triniobium octabromide (Nb3Br8) [P-3m1]; r2SCAN+rVV10; shear modulus μ: 18.6 GPa; Young's modulus: 46.9 GPa; negative ratio of transverse to axial strain: 0.26; calculated density: 5.37 g/cm³; bulk modulus −V(∂P/∂V): 26.7 GPa; universal anisotropy factor A_U: 4.2; vs experiment: Nb3Br8 (β, R-3m): density = 5.404 g/cm³ (X-ray density)
CaAg2AlF8 [P2/m]; r²SCAN; shear modulus μ: 13.4 GPa; Young's modulus: 35.4 GPa; negative ratio of transverse to axial strain: 0.32; calculated density: 4.29 g/cm³; bulk modulus −V(∂P/∂V): 24.3 GPa; universal anisotropy factor A_U: 9.3
ZnPd6Mg [P4/mmm]; r²SCAN; shear modulus μ: 38.5 GPa; Young's modulus: 107 GPa; negative ratio of transverse to axial strain: 0.39; calculated density: 10.2 g/cm³; bulk modulus −V(∂P/∂V): 156 GPa; universal anisotropy factor A_U: 2.3
C4H6CdClN2O4P [P-1]; r2SCAN+rVV10; shear modulus μ: 11.3 GPa; Young's modulus: 29.9 GPa; negative ratio of transverse to axial strain: 0.32; calculated density: 2.65 g/cm³; bulk modulus −V(∂P/∂V): 23.2 GPa; universal anisotropy factor A_U: 4.2
Fe5Sm3O12 garnet; r2SCAN+U; shear modulus μ: 75.6 GPa; Young's modulus: 197 GPa; negative ratio of transverse to axial strain: 0.30; calculated density: 6.21 g/cm³; bulk modulus −V(∂P/∂V): 164 GPa; universal anisotropy factor A_U: 0.01; vs experiment: density = 6.23 g/cm³ (garnet, X-ray density)
Au3In2Sb2 [C2/m]; r²SCAN; shear modulus μ: 20.3 GPa; Young's modulus: 56.0 GPa; negative ratio of transverse to axial strain: 0.38; calculated density: 10.5 g/cm³; bulk modulus −V(∂P/∂V): 74.4 GPa; universal anisotropy factor A_U: 1.4
Zn5Sr2Si3 [P4mm]; r²SCAN; shear modulus μ: 50.0 GPa; Young's modulus: 121 GPa; negative ratio of transverse to axial strain: 0.21; calculated density: 5.10 g/cm³; bulk modulus −V(∂P/∂V): 69.6 GPa; universal anisotropy factor A_U: 0.06
Ca2SrBa3Te6 [C2/m]; r2SCAN+rVV10; shear modulus μ: 21.3 GPa; Young's modulus: 53.3 GPa; negative ratio of transverse to axial strain: 0.25; calculated density: 4.87 g/cm³; bulk modulus −V(∂P/∂V): 35.8 GPa; universal anisotropy factor A_U: 1.1
InCu4Y2Ge3 [P-4m2]; r²SCAN; shear modulus μ: 49.3 GPa; Young's modulus: 128 GPa; negative ratio of transverse to axial strain: 0.29; calculated density: 7.28 g/cm³; bulk modulus −V(∂P/∂V): 103 GPa; universal anisotropy factor A_U: 0.29
Pd2Co2AsP [P4mm]; r²SCAN; shear modulus μ: 63.6 GPa; Young's modulus: 171 GPa; negative ratio of transverse to axial strain: 0.34; calculated density: 9.24 g/cm³; bulk modulus −V(∂P/∂V): 180 GPa; universal anisotropy factor A_U: 0.27
BaCu2O3 [Cmmm]; r²SCAN; shear modulus μ: 45.7 GPa; Young's modulus: 119 GPa; negative ratio of transverse to axial strain: 0.30; calculated density: 5.79 g/cm³; bulk modulus −V(∂P/∂V): 85.0 GPa; universal anisotropy factor A_U: 2.4
AlCo3Mn5Nb3 [P3m1]; r²SCAN; shear modulus μ: 91.9 GPa; Young's modulus: 227 GPa; negative ratio of transverse to axial strain: 0.23; calculated density: 7.91 g/cm³; bulk modulus −V(∂P/∂V): 142 GPa; universal anisotropy factor A_U: 0.16
In4CuCa5 [P4/mmm]; r²SCAN; shear modulus μ: 20.8 GPa; Young's modulus: 52.8 GPa; negative ratio of transverse to axial strain: 0.27; calculated density: 4.43 g/cm³; bulk modulus −V(∂P/∂V): 38.3 GPa; universal anisotropy factor A_U: 2.1
InAg2BaSe4 [I-42m]; r2SCAN+rVV10; shear modulus μ: 18.8 GPa; Young's modulus: 49.9 GPa; negative ratio of transverse to axial strain: 0.33; calculated density: 6.08 g/cm³; bulk modulus −V(∂P/∂V): 44.3 GPa; universal anisotropy factor A_U: 0.61
AgCaP [Pnma]; r²SCAN; shear modulus μ: 43.7 GPa; Young's modulus: 109 GPa; negative ratio of transverse to axial strain: 0.25; calculated density: 4.96 g/cm³; bulk modulus −V(∂P/∂V): 72.7 GPa; universal anisotropy factor A_U: 0.06
AlAu4Mn [C2/m]; r²SCAN; shear modulus μ: 31.1 GPa; Young's modulus: 86.7 GPa; negative ratio of transverse to axial strain: 0.40; calculated density: 14.5 g/cm³; bulk modulus −V(∂P/∂V): 137 GPa; universal anisotropy factor A_U: 4.9
Al5IrRhLa [Imm2]; r²SCAN; shear modulus μ: 48.0 GPa; Young's modulus: 124 GPa; negative ratio of transverse to axial strain: 0.29; calculated density: 6.42 g/cm³; bulk modulus −V(∂P/∂V): 96.7 GPa; universal anisotropy factor A_U: 0.30
Ru2As3P [Pm]; r²SCAN; shear modulus μ: 126 GPa; Young's modulus: 303 GPa; negative ratio of transverse to axial strain: 0.20; calculated density: 7.78 g/cm³; bulk modulus −V(∂P/∂V): 168 GPa; universal anisotropy factor A_U: 0.46
GaPtTa6 [Pm-3]; r²SCAN; shear modulus μ: 100 GPa; Young's modulus: 260 GPa; negative ratio of transverse to axial strain: 0.30; calculated density: 16.3 g/cm³; bulk modulus −V(∂P/∂V): 218 GPa; universal anisotropy factor A_U: 0.38
Mg9Si5 [R32]; r²SCAN; shear modulus μ: 41.1 GPa; Young's modulus: 101 GPa; negative ratio of transverse to axial strain: 0.23; calculated density: 2.19 g/cm³; bulk modulus −V(∂P/∂V): 61.2 GPa; universal anisotropy factor A_U: 0.67
Zn15Pt2Sr2 [R-3m]; r²SCAN; shear modulus μ: 38.4 GPa; Young's modulus: 99.5 GPa; negative ratio of transverse to axial strain: 0.30; calculated density: 8.20 g/cm³; bulk modulus −V(∂P/∂V): 80.6 GPa; universal anisotropy factor A_U: 0.40
Mo2VC2 [R-3m]; r²SCAN; shear modulus μ: 127 GPa; Young's modulus: 332 GPa; negative ratio of transverse to axial strain: 0.31; calculated density: 8.04 g/cm³; bulk modulus −V(∂P/∂V): 293 GPa; universal anisotropy factor A_U: 0.74
Sc5SbSe5 [C2/m]; r²SCAN; shear modulus μ: 45.8 GPa; Young's modulus: 113 GPa; negative ratio of transverse to axial strain: 0.23; calculated density: 4.87 g/cm³; bulk modulus −V(∂P/∂V): 68.8 GPa; universal anisotropy factor A_U: 0.56
VHfTe4 [P2/m]; r2SCAN+rVV10; shear modulus μ: 19.6 GPa; Young's modulus: 49.0 GPa; negative ratio of transverse to axial strain: 0.25; calculated density: 7.27 g/cm³; bulk modulus −V(∂P/∂V): 30.4 GPa; universal anisotropy factor A_U: 1.1